Calculated properties

distorted-rutile niobium dioxide (I41/a), P(O) center, occupying 16f with 3 Nb neighbours at an average 2.04 Å; DD-RSH-CAM; distance from the P atom to its nearest neighbour, Nb (charge +1) 2.27 Å; displacement of the P atom from the lattice site (charge +1) 0.54 Å; distance from the P atom to its nearest neighbour, Nb (charge 0) 2.28 Å; displacement of the P atom from the lattice site (charge 0) 0.65 Å; distance from the P atom to its nearest neighbour, Nb (charge -1) 2.21 Å; displacement of the P atom from the lattice site (charge -1) 0.09 Å